First-principles data

1. Ge, pair made of a boron substitutional and hydrogen at an interstitial site: HSE (remark: at or just beyond a band edge in HSE06) transition level above valence band (0/-2) 0.75 eV, transition level below conduction band (0/-2) -0.01 eV
2. OsTe2 in Pnnm, N on Te's site: r2SCAN with HSE06 band edges (remark: further charges may be stable) unpaired electrons (charge +1) 0.00, unpaired electrons (charge 0) 1
3. layered hexagonal MgMoN2, nitrogen-on-molybdenum antisite defect, at the allowed chemical potentials that minimize its formation energy: r2SCAN with HSE06 band edges formation energy with Fermi level in mid gap 8.24 eV
4. rutile IrO2, dilute boron-on-oxygen substitution: r²SCAN heat of solution at saturation 6.23 eV, change of volume 4.6 Å³ per solute atom
5. CaCN2 in R-3m, sulfur-on-nitrogen substitution: HSE transition level above valence band (+1/0) 2.76 eV, transition level below conduction band (+1/0) 2.06 eV, transition level above valence band (0/-1) 3.07 eV, transition level below conduction band (0/-1) 1.75 eV
6. gallium phosphide (GaP), pair made of a nitrogen-on-phosphorus substitution and a gallium-site vacancy: r²SCAN (remark: N_P–v_Ga can rearrange into a lower defect) transition level above valence band (0/-1) 0.10 eV, transition level above valence band (-1/-2) 0.58 eV, transition level above valence band (-2/-3) 0.85 eV
7. IrSbAs in P21/c, tellurium-on-arsenic substitution, at the allowed chemical potentials that minimize its formation energy: r2SCAN with HSE06 band edges formation energy with Fermi level at valence band top (charge +1) 0.09 eV
8. lead palladium bromide (Pb2PdBr6) in P21/c, (001) facet, outermost layer Br, subsurface Br and Pb, from the bulk band edges: r2SCAN+rVV10 ionization potential 6.15 eV